Simulation summary

formula; space group; system; method; remark; result
As2AuCs4Cu; C2/m; ε_[100] = +0.75%, uniaxial; DFT-r2SCAN; -; "elastic strain energy 0.110 meV atom⁻¹; stress along the uniaxial loading direction (positive for tension) 0.126 GPa"
RuZr5; Cmmm; -; SG4; -; electronic density of states near the Fermi level (within about 0.2 eV) 1.108 states/eV per atom
Al2As3BiIn2; Amm2; -; DFT-r2SCAN; -; volume 27.7 Å³ per atom
InN7Sc6; Immm; -; rVV10; doubtful: it includes the strain energy of another functional's geometry; heat of formation -1.68 eV/atom
BaCu2GeS4; P3121; biaxially strained by +0.8% in the (0001) plane; DFT-PBEsol; doubtful; static dielectric constant κ 11.8
Al4Hf7Zr; Cm; -; DFT-r2SCAN; -; "electronic density of states near the Fermi level (within about 0.4 eV) 0.603 states/eV per atom; largest normal-mode wavenumber at the simulation cell's Brillouin-zone center 337.0 1/cm; energy relative to the composition-weighted average of Zr2Al and Hf2Al in their P-62m forms 4.097 meV atom⁻¹"
GaIr2Ni; P4/mmm; -; DFT-PBEsol; -; K0 277 GPa
BiInS6Sb2; Cm; under an applied pressure of 2 GPa; r²SCAN+D3(BJ); -; "maximum distance from S to its first-shell neighbors 3.093 Å; ΔV/V -5.128 %"